crystal, space group, case, theory, remark, result
tetragonal RbK4CuO2S, P4/mmm, -, DFT-r2SCAN, -, minimum optical phonon frequency ω_min at the Γ point (imaginary modes negative) 52.95 cm^-1
monoclinic potassium silver thorium sulfide (K2Ag2ThS4), C2/m, -, DFT-PBEsol, -, minimum optical phonon frequency ω_min at the Γ point (imaginary modes negative) 61.94 cm^-1
cubic bismuth iron oxide (Bi3FeO), Pm-3m, -, DFT-PBEsol, not the ground state, minimum optical phonon frequency ω_min at the Γ point (imaginary modes negative) -99.79 cm^-1
orthorhombic cadmium mercury telluride (Cd3HgTe4), Pmm2, -, DFT-PBEsol, -, minimum optical phonon frequency ω_min at the Γ point (imaginary modes negative) 23.58 cm^-1
L12 VIr3, -, at 6 GPa, CHGNet 0.3.0 (machine-learned potential), -, minimum optical phonon frequency ω_min at the Γ point (imaginary modes negative) 62.09 cm^-1
orthorhombic Cu2CdHfSe2Te2, Fmm2, -, DFT-r2SCAN, -, minimum optical phonon frequency ω_min at the Γ point (imaginary modes negative) 40.88 cm^-1
tetragonal Ga2AlNP2, I-4m2, +3% uniaxial strain along [001], DFT-r2SCAN, -, "minimum optical phonon frequency ω_min at the Γ point (imaginary modes negative) 120.0 cm^-1; isotropic average of the lattice thermal conductivity tensor at room temperature 26.55 W m⁻¹ K⁻¹; 300 K lattice thermal conductivity (LTC) transverse to the c axis 28.74 W m⁻¹ K⁻¹; isotopically pure lattice thermal conductivity κ_pure at room temperature, averaged over x, y and z 27.25 W m⁻¹ K⁻¹"
HgZn4Te5, R3m, at 1.5 GPa, Stillinger-Weber (force field), -, minimum optical phonon frequency ω_min at the Γ point (imaginary modes negative) 27.60 cm^-1
rhombohedral indium gallium phosphide (InGa4P5), R3m, -, GFN1-xTB (tight binding), -, minimum optical phonon frequency ω_min at the Γ point (imaginary modes negative) 42.84 cm^-1
tetragonal intermetallic MoPt2, I4/mmm, -, DFT-PBEsol, -, minimum optical phonon frequency ω_min at the Γ point (imaginary modes negative) 85.80 cm^-1
monoclinic cesium potassium gold phosphide (CsKAuP), P21/m, -, DFT-r2SCAN, -, minimum optical phonon frequency ω_min at the Γ point (imaginary modes negative) 32.59 cm^-1
rhombohedral InGaPSb, R3m, on the lattice of InGaAsSb, DFT-PBEsol, -, minimum optical phonon frequency ω_min at the Γ point (imaginary modes negative) 32.56 cm^-1
tetragonal CdZnSSe, P-4m2, on the lattice of MgZnSSe, N12, -, minimum optical phonon frequency ω_min at the Γ point (imaginary modes negative) 27.90 cm^-1; mean electronic dielectric constant ε∞ 6.277; directionally averaged long-wavelength refractive index 2.506
monoclinic In2TeSSe, Cc, -, DFT-r2SCAN, -, minimum optical phonon frequency ω_min at the Γ point (imaginary modes negative) 34.89 cm^-1; mean electronic dielectric constant ε∞ 5.391; directionally averaged long-wavelength refractive index 2.322
trigonal rubidium potassium phosphide (RbK5P2), P3m1, "+1.5% biaxial strain in the (0001) plane, other dimensions held", DFT-r2SCAN, -, minimum optical phonon frequency ω_min at the Γ point (imaginary modes negative) 48.65 cm^-1
monoclinic Zn3BiClI2, Pm, -, LDA+SOC, -, minimum optical phonon frequency ω_min at the Γ point (imaginary modes negative) 18.21 cm^-1
CsRbK2I4, P2/m, -, DFT-r2SCAN, -, minimum optical phonon frequency ω_min at the Γ point (imaginary modes negative) 25.44 cm^-1; mean electronic dielectric constant ε∞ 2.689; directionally averaged long-wavelength refractive index 1.640
hexagonal intermetallic SrPt2Cu3, P6/mmm, on the lattice of SrPt2Au3, DFT-HSE06, -, minimum optical phonon frequency ω_min at the Γ point (imaginary modes negative) 33.95 cm^-1
monoclinic KSeO2H, P21/m, -, DFT-HSE06, -, minimum optical phonon frequency ω_min at the Γ point (imaginary modes negative) 45.63 cm^-1
orthorhombic HgZnSeTe, I212121, at 8 GPa, PBE0-1/3, -, minimum optical phonon frequency ω_min at the Γ point (imaginary modes negative) 11.71 cm^-1
tetragonal Hg2Mg2Se3Te, P-4m2, "+1.6% biaxial strain in the (100) plane, other dimensions held", DFT-r2SCAN, -, minimum optical phonon frequency ω_min at the Γ point (imaginary modes negative) 14.63 cm^-1
Hf3InN, Pmmm, -, PET-OMAD-S (machine-learned potential), -, minimum optical phonon frequency ω_min at the Γ point (imaginary modes negative) 86.83 cm^-1
hexagonal zirconium gallium zinc carbide (Zr4GaZnC2), P-6m2, -, HSE03, -, minimum optical phonon frequency ω_min at the Γ point (imaginary modes negative) 53.70 cm^-1
orthorhombic intermetallic WCu2Ni, Pmmm, -, DFT-PBEsol, -, minimum optical phonon frequency ω_min at the Γ point (imaginary modes negative) 82.89 cm^-1
rhombohedral indium yttrium telluride (InYTe2), R3m, on the lattice of InBiTe2, vdW-DF2, -, minimum optical phonon frequency ω_min at the Γ point (imaginary modes negative) 38.91 cm^-1
trigonal Ga4Te3Se, P3m1, -, r2SCAN+D3(BJ), -, minimum optical phonon frequency ω_min at the Γ point (imaginary modes negative) 16.78 cm^-1
orthorhombic Mo2SiC, Imm2, -, PET-MAD-S 1.6 (machine-learned potential), -, minimum optical phonon frequency ω_min at the Γ point (imaginary modes negative) 152.8 cm^-1
PbSnO3, R-3, at 9 GPa, DFT-PBEsol, -, minimum optical phonon frequency ω_min at the Γ point (imaginary modes negative) 88.68 cm^-1; mean electronic dielectric constant ε∞ 5.667; directionally averaged long-wavelength refractive index 2.381; double refraction (ne − no) 0.016
tetragonal nickel gold silicide (NiAu2Si), I-4m2, -, PET-OMat-S (machine-learned potential), -, minimum optical phonon frequency ω_min at the Γ point (imaginary modes negative) -110.7 cm^-1
tetragonal hafnium zirconium ruthenium arsenide (HfZrRu2As2), P-4m2, -, PET-OMAD-S (machine-learned potential), -, minimum optical phonon frequency ω_min at the Γ point (imaginary modes negative) 73.83 cm^-1
trigonal yttrium hafnium nitride (YHf2N3), P-3m1, -, DFT-r2SCAN, -, minimum optical phonon frequency ω_min at the Γ point (imaginary modes negative) 100.7 cm^-1
orthorhombic cesium copper sulfide (CsCuS), Cmcm, +1.2% uniaxial strain along [010], DFT-PBEsol, -, minimum optical phonon frequency ω_min at the Γ point (imaginary modes negative) 34.17 cm^-1; mean electronic dielectric constant ε∞ 4.396; directionally averaged long-wavelength refractive index 2.097